Computed values

[r2SCAN] an extra Hf atom in amorphous TiN, relaxed from the largest voids, mean over sites (remark: this method missed its lab check; a learned potential made the glass; an estimate, as the glass settled further at some sites; single hops understate the barrier to diffusion): saddle-point energy of the lowest-barrier hop relative to bulk Hf = 0.70 eV
[PBEsol] strontium-doped Hf0.25Zr0.75O2, monoclinic P21/c polymorph, 6.25% cation-site substitution, 3.12% of O sites vacant as compensation, σ = 0, single SQS configuration, Zr23Hf7Sr2O62 (remark: not checked against measurements): shortest cell edge in the pseudocubic setting = 5.127 Å, middle pseudocubic lattice parameter = 5.241 Å, longest pseudocubic lattice parameter = 5.301 Å
[HSE06] monoclinic hafnium(IV) oxide in P21/c, sulfur-barium pair (SO–BaHf), q = +1, S = 1/2, 3-fold coordinated O site with a mean Hf–O distance of 2.08 Å, approximate C1 symmetry (remark: this charge is never the stable one): N↑ − N↓ summed over all Ba atoms = 0.02 electrons, N↑ − N↓ summed over all Hf atoms = 0.01 electrons, N↑ − N↓ summed over all O atoms = 0.47 electrons, N↑ − N↓ summed over all S atoms = 0.50 electrons
[rev-vdW-DF2 on r2SCAN+rVV10 geometries] bond-switch-generated a-SiO2 of normal density, one Xe atom, lowest-energy interstitial site of one cell, centre 3.2 Å from the nearest pristine host atom, shortest contact with the host Xe···O 3.27 Å (remark: not checked against measurements; the glass is a bond-switching model): E_sol (vs. free gas, < 0 if bound) = -0.21 eV
[HSE06 on r2SCAN geometries] amorphous form of InGaZnO4, In atom (neighbours O at 2.08, 2.11, 2.12, 2.18 and 2.21 Å; nearest metal Ga at 3.05 Å; 4.46 Å from the defect) at an O vacancy holding one H (charge 0; as H on metal; the missing O was bonded to 1 In, 1 Ga and 1 Zn; nearest metals Ga at 1.9 Å, Zn at 1.9 Å, In at 2.5 Å, Ga at 2.6 Å and In at 2.9 Å) (remark: a learned potential made the glass; it may ionize in a larger cell; this form is never the stable one in HSE06): atomic s spin population ρs in the PAW sphere = 0.003 electrons, α minus β p-electron population in the atom's PAW sphere = 0.002 electrons, d component of the site-projected spin magnetisation (PAW sphere) = 0.001 electrons
[r2SCAN] amorphous In-Ga-Zn oxide (In:Ga:Zn = 1:3:6), O atom (neighbours Ga at 1.90 Å (which has 4 O), Zn at 2.02 Å (4 O), In at 2.10 Å (5 O), Zn at 2.41 Å (5 O); 2.47 Å from the defect) at an O vacancy (charge 0; the missing O was bonded to 1 In, 1 Ga and 2 Zn; nearest metals Zn at 1.6 Å, Zn at 1.7 Å, In at 2.2 Å, Ga at 2.4 Å and Zn at 2.8 Å) (remark: not checked against measurements; a learned potential made the glass; with the core hole its sign may differ): initial-state O 1s binding energy relative to the average for oxygen in the defect-free film = 0.11 eV, change in the atom's initial-state O 1s binding energy on introducing the defect = 0.45 eV
[CCSD(T)//ωB97X-D3(BJ)] VOCl3 + SiF2 → VO(SiClF2)Cl2 (insertion, gas phase) (remark: the same calculation in ωB97M-V missed its lab check on activation energies; its basis overbinds saddles with such heavy atoms, so the barrier is probably too low): Δ‡H at 298 K (singlet PES, referenced to separated reactants) = 13.1 kJ mol⁻¹
[r2SCAN] Si substituting for Al at the coincidence interface of Al3Sc(111) with Si-terminated 3C-SiC(111), most stable solute position, Γ = 1/1.16 atoms/nm², 4:13 interface supercell, twisted by 13.9°, SiC lattice strained 4.1% and 4.1% (remark: an idealized interface, with no sites tried inside the SiC): distance from the Si solute to the nearest Si atom = 2.44 Å, shortest Si-Al distance from the solute = 2.75 Å, shortest Si-Sc distance from the solute = 2.83 Å, shortest Si-C distance from the solute = 3.33 Å, q_Bader of the Si solute = -1.26 e, Hirshfeld magnetic moment of the silicon solute = 0.00 μB
[r2SCAN] amorphous In-Ga oxide (In:Ga = 1:5), O atom (bonded to 1 In and 2 Ga; 3.15 Å from the defect) at an O vacancy (charge +2; the missing O was bonded to 1 In and 2 Ga; nearest metals Ga at 2.1 Å, In at 2.3 Å, Ga at 3.1 Å, Ga at 3.5 Å and In at 3.6 Å) (remark: not checked against measurements; a learned potential made the glass; without the cell's charged background, about 0.2 eV higher per unit of positive charge; with the core hole its sign may differ): initial-state O 1s binding energy relative to the average for oxygen in the defect-free film = -0.77 eV, change in the atom's initial-state O 1s binding energy on introducing the defect = -0.03 eV
[r2SCAN-D4/SMD//B3LYP-D4] acid hydrolysis of the Si–N bond in the silicon nitride cluster model Si(OH)3-NHSi(NH2)3 by H3O⁺ in aqueous solution, associative pathway, 3 additional explicit waters, etchant concentration 1 mol/L (remark: this method missed its lab check): ΔG(separated reactants → reactant complex) at 25 °C = -28.6 kJ mol⁻¹, free energy of the Si–O bond-forming transition state TS1 relative to the isolated reactants at 25 °C = 26.7 kJ mol⁻¹, relative Gibbs energy of intermediate 1 (adduct, 25 °C, separated reactants = 0) = 8.9 kJ mol⁻¹, ΔG‡(TS2, H transfer) measured from the separated reactants at 25 °C = 10.4 kJ mol⁻¹, ΔG(separated reactants → adduct Int2) at 25 °C = -10.3 kJ mol⁻¹, ΔG‡ for Si-N bond cleavage via TS3 measured from the separated reactants at 25 °C = -4.6 kJ mol⁻¹
[r2SCAN+rVV10] isolated Co adatom on Al(111) whose top layer contains Ta at a fraction of 1/4 (remark: the adatom is metastable, as it's lower once it enters or rearranges the surface; functionals disagree on its spin; the added element's arrangement is assumed): shortest adatom–Ta bond length at the global-minimum site = 2.29 Å, elevation above the unadsorbed surface's outermost atom at the energetically lowest site = 1.50 Å, q_Bader at the most stable adsorption site = -1.10 e, size of the adatom's Hirshfeld spin moment at its lowest-energy binding site = 1.64 μB
[r2SCAN] 4H-carborundum, chlorine-boron pair (ClC–BC), 4H polytype, charge +2, on the C site with 4 Si at 1.88 to 1.90 Å and the C site with 4 Si at 1.89 Å, atom: Cl with 4 Si at 2.25 to 2.33 Å, part of the defect: Cl Bader charge q (ground state) = -0.94 e